DFT results

transition-state theory on HSE06//r2SCAN+rVV10 with r2SCAN+rVV10's prefactor run on isolated Au adatom on clean m-HfO2(-111) (remark: the same calculation in r2SCAN+rVV10 missed its lab check on barriers) finished: rate per path of hopping in the second easiest direction (25 °C) = 6.9e+06 s⁻¹, rate per path of hopping in the second easiest direction (100 °C) = 9.5e+07 s⁻¹, rate per path of hopping in the second easiest direction (250 °C) = 1.9e+09 s⁻¹, rate per path of hopping in the second easiest direction (400 °C) = 9.8e+09 s⁻¹
transition-state theory on rev-vdW-DF2 with r2SCAN+rVV10's prefactor run on single Zr adatom on clean AlN(10-10) (remark: the same calculation in r2SCAN+rVV10 missed its lab check on barriers) finished: rate per path of hopping in the second easiest direction (25 °C) = 2.3e-40 s⁻¹, rate per path of hopping in the second easiest direction (100 °C) = 9.8e-30 s⁻¹, rate per path of hopping in the second easiest direction (250 °C) = 1.3e-17 s⁻¹, rate per path of hopping in the second easiest direction (400 °C) = 6.6e-11 s⁻¹
transition-state theory on PBEsol with r2SCAN+rVV10's prefactor run on iron adatom on copper (110) (remark: the same calculation in r2SCAN+rVV10 missed its lab check on barriers; the adatom is metastable, as it's lower once it enters or rearranges the surface) finished: rate per path of hopping in the second easiest direction (25 °C) = 4.4e-16 s⁻¹, rate per path of hopping in the second easiest direction (100 °C) = 2e-10 s⁻¹, rate per path of hopping in the second easiest direction (250 °C) = 0.00053 s⁻¹, rate per path of hopping in the second easiest direction (400 °C) = 2.0 s⁻¹
transition-state theory on RPBE with r2SCAN+rVV10's prefactor run on iridium adatom on silver (110) (remark: the same calculation in r2SCAN+rVV10 missed its lab check on barriers; the adatom is metastable, as it's lower once it enters or rearranges the surface; functionals disagree on its spin) finished: rate per path of hopping in the second easiest direction (25 °C) = 7.3e-17 s⁻¹, rate per path of hopping in the second easiest direction (100 °C) = 4.2e-11 s⁻¹, rate per path of hopping in the second easiest direction (250 °C) = 0.00016 s⁻¹, rate per path of hopping in the second easiest direction (400 °C) = 0.68 s⁻¹
transition-state theory on PBEsol with r2SCAN+rVV10's prefactor run on single Sb adatom on clean GaAs(110) (remark: the same calculation in r2SCAN+rVV10 missed its lab check on barriers) finished: rate per path of hopping in the second easiest direction (25 °C) = 4.4e-07 s⁻¹, rate per path of hopping in the second easiest direction (100 °C) = 0.0027 s⁻¹, rate per path of hopping in the second easiest direction (250 °C) = 58 s⁻¹, rate per path of hopping in the second easiest direction (400 °C) = 15000 s⁻¹
transition-state theory on RPBE with rev-vdW-DF2's prefactor run on a single Na adatom on bare RuAl(110) (remark: the same calculation in r2SCAN+rVV10 missed its lab check on barriers) finished: rate per path of hopping in the second easiest direction (25 °C) = 1.4e+10 s⁻¹, rate per path of hopping in the second easiest direction (100 °C) = 3.7e+10 s⁻¹
transition-state theory on r2SCAN+rVV10 run on adsorbed Sn monomer on clean NiSi(010) (Miller indices referred to the Pnma cell with shortest edge b) (remark: this method missed its lab check on barriers; probably depends on the cell's size; the thin slab distorts; the surface is metastable, as it has a lower form) finished: rate per path of hopping in the second easiest direction (25 °C) = 0.034 s⁻¹, rate per path of hopping in the second easiest direction (100 °C) = 21 s⁻¹, rate per path of hopping in the second easiest direction (250 °C) = 31000 s⁻¹, rate per path of hopping in the second easiest direction (400 °C) = 1.8e+06 s⁻¹
transition-state theory on r2SCAN+rVV10 with PBEsol's prefactor run on chromium adatom on ruthenium (10-10) (remark: this method missed its lab check on barriers; the slab's magnetism may be an artefact) finished: rate per path of hopping in the second easiest direction (25 °C) = 1e-05 s⁻¹, rate per path of hopping in the second easiest direction (100 °C) = 0.031 s⁻¹, rate per path of hopping in the second easiest direction (250 °C) = 280 s⁻¹, rate per path of hopping in the second easiest direction (400 °C) = 43000 s⁻¹
transition-state theory on HSE06//r2SCAN+rVV10 with r2SCAN+rVV10's prefactor run on single Sb adatom on clean InAs(110) (remark: the same calculation in r2SCAN+rVV10 missed its lab check on barriers) finished: rate per path of hopping in the second easiest direction (25 °C) = 2.1e-05 s⁻¹, rate per path of hopping in the second easiest direction (100 °C) = 0.058 s⁻¹, rate per path of hopping in the second easiest direction (250 °C) = 490 s⁻¹, rate per path of hopping in the second easiest direction (400 °C) = 74000 s⁻¹
transition-state theory on PBEsol with r2SCAN+rVV10's prefactor run on gold adatom on tungsten (100) (remark: the same calculation in r2SCAN+rVV10 missed its lab check on barriers) finished: rate per path of hopping in the second easiest direction (25 °C) = 530 s⁻¹, rate per path of hopping in the second easiest direction (100 °C) = 40000 s⁻¹, rate per path of hopping in the second easiest direction (250 °C) = 5.6e+06 s⁻¹, rate per path of hopping in the second easiest direction (400 °C) = 8.6e+07 s⁻¹